According to HSE, the (001) surface of Sc2InN in Cmcm (4.5 Å film) (remark: doubtful: it includes the strain energy of another functional's geometry) has a specific surface energy of 1.07 J m⁻².
According to HSE, a neutral Te vacancy in SnPtS3Te in P3m1 (24-atom cell) has a density of states within about 0.4 eV of the Fermi energy of 0.216 states/eV per atom.
At the r2SCAN+rVV10 level, a neutral missing Na atom (site 1 of 2) in sodium orthothioborate in C2/c, no. 15 (28-atom simulation cell) shows a net spin magnetisation per cell of 1 Bohr magnetons and a highest spin magnetic moment among all atomic sites of 0.093 Bohr magnetons.
At the GW (G₀W₀@PBEsol) level, the (0 1 0) face of ordered In0.5Ga0.5S in P21/m, no. 11 (slab thickness = 5.5 Å) shows a calculated band gap of 3.53 eV.
According to r2SCAN+D3(BJ), a two-dimensional crystal of W2ReS5Se in Cm, no. 8 (1L) (remark: doubtful) has a workfunction of 4.32 eV.
At the HSE level, Rb2NaRhBr6 in P-3m1, no. 164 shows a calculated band gap of 3.16 eV.
At the HSE level, the (100) surface of Ta3Mo5 in I4/mmm (4.5 Å film) shows a calculated band gap of 0.00 eV.
According to optB88-vdW, Cs2BaCd2S4 in C2/m has an atomic volume of 31.8 Å³/atom.
According to r²SCAN, In3Al2NP4 in Cm, no. 8 has an atomic volume of 21.1 Å³/atom.
At the r²SCAN level, a neutral Ga interstitial in In6GaBi in P4/mmm, no. 123 (32-atom simulation cell) shows a density of states within about 0.4 eV of the Fermi energy of 0.426 states/eV per atom.
At the TM level, substitutional Br on the Se site in a sheet of SnZnSSe (25% Br doping) (remark: doubtful) shows a net spin magnetisation per cell of 0.125 Bohr magnetons and a highest spin magnetic moment among all atomic sites of 0.016 Bohr magnetons.
According to r2SCAN+rVV10, substitutional Cl on the P site (site 1 of 5) in beryllium diphosphide in C2/c, no. 15 (1 of 48 replaced) (remark: doubtful: the moment doesn't fit the electron count, so bands are partly filled on this k-mesh) has a calculated electronic gap between occupied and empty levels of 0.000 eV.
At the GGA-PBEsol level, neutral antisite S on the Cu sublattice in ordered CuS0.5Te0.5 in I-42d, no. 122 (32-atom host supercell, chemical potentials taken from the elemental phases) shows a ΔE_f of 0.88 eV.
At the r²SCAN level, Sc6Zr3S2O in C2/m, no. 12 shows an O–neighbour distance averaged over the 6 closest atoms of 2.270 Å and a S–neighbour distance averaged over the 6 closest atoms of 2.504 Å.
According to GGA-PBEsol, the (1 1 0) face of Ni4Zn in I4/m, no. 87 (slab thickness = 11.7 Å) has a ⟨d_NN⟩ of 2.411 Å, an extent of the slab's atomic coordinates along the surface normal of 10.70 Å and a min. internuclear distance of 2.354 Å.
According to r²SCAN, Hg2Zn3S3Te2 in Cm, no. 8 has a length of lattice vector a of 7.146 Å, a unit cell dimension b of 4.147 Å, a cell parameter along the c axis of 17.39 Å, a calculated density of 6.169 g/cc, a ⟨d_NN⟩ of 2.454 Å and a Zn–neighbour distance averaged over the 4 closest atoms of 2.492 Å.
At the GFN1-xTB (tight binding) level, Si27PC4 in P1 (close pair) shows a density of states within about 0.4 eV of the Fermi energy of 0.237 states/eV per atom.
At the r²SCAN level, the (0 0 1) face of Na3NbSe4 in I-43m, no. 217 (slab thickness = 7.4 Å) shows a conduction band minimum below the vacuum level of 4.38 eV.
At the HSE level, the (1 1 0) face of MnFe4PtNi4 in P4mm, no. 99 (slab thickness = 5.4 Å) shows a workfunction of 4.49 eV.
According to MS2, neutral antisite Ca on the Pd sublattice in CaPd2O4 in I41/a, no. 88 (28-atom host supercell, chemical potentials taken from the elemental phases) (remark: doubtful: it includes the strain energy of another functional's geometry) has a ΔE_f of -2.60 eV.
At the r2SCAN+rVV10 level, neutral antisite Sn on the Pb sublattice (site 1 of 2) in Pb3SnS4 in R-3m, no. 166 (32-atom simulation cell) shows a calculated widest gap in the density of states around E_F of 0.276 eV and a calculated electronic gap between occupied and empty levels of 0.276 eV.
According to HSE06+D3(BJ), neutral antisite Bi on the Sb sublattice (site 1 of 5) in BiSb5Te9 in P3m1, no. 156 (45-atom host supercell, chemical potentials taken from the elemental phases) (remark: doubtful: it includes the strain energy of another functional's geometry) has a ΔE_f of -0.41 eV.
At the r²SCAN level, the (11-20) surface of Ti2FeCoSb2 in R3m (4.1 Å film) (remark: doubtful) shows a conduction band minimum below the vacuum level of 3.97 eV.
According to SevenNet-0 (machine-learned potential), Mg2CoSn in P63/mmc, no. 194 has an atomic volume of 18.2 Å³/atom.